crystal  space group  case  expt.  theory  result
Ca2CrRuO6  P21/c, no. 14  -  -  r²SCAN+U with independent particles and r²SCAN+U's gap  spread in the absorption edge across light polarizations 0.05 eV; high-frequency dielectric constant ε∞ in the independent-particle approximation 8.54; absorption coefficient at 589 nm 9.01 per μm; theoretical maximum solar cell efficiency for a film 30 nm thick 13.3 %
GaAsHI  P3m1, no. 156  -  -  r²SCAN with independent particles and HSE06's gap  spread in the absorption edge across light polarizations 2.01 eV; high-frequency dielectric constant ε∞ in the independent-particle approximation 6.32; theoretical maximum solar cell efficiency for a film 500 nm thick 28.1 %; absorption coefficient at 589 nm 1.99 per μm
tetragonal ZrOS  P4/nmm, no. 129  gap: G0W0, wavelength: 193, thickness: 500  -  r²SCAN with independent particles and G0W0's gap  spread in the absorption edge across light polarizations 0.33 eV; absorption coefficient at 193 nm 146.94 per μm; theoretical maximum solar cell efficiency for a film 500 nm thick 12.0 %; high-frequency dielectric constant ε∞ in the independent-particle approximation 8.43
wurtzite ZnS  P63mc  gap: G0W0, wavelength: 193, thickness: 500  ZnS (sphalerite, F-43m): electronic permittivity 5.2  r²SCAN with independent particles and G0W0's gap  spread in the absorption edge across light polarizations 0.06 eV; absorption coefficient at 193 nm 82.28 per μm; theoretical maximum solar cell efficiency for a film 500 nm thick 0.5 %; high-frequency dielectric constant ε∞ in the independent-particle approximation 5.00; Abbe no. 22.5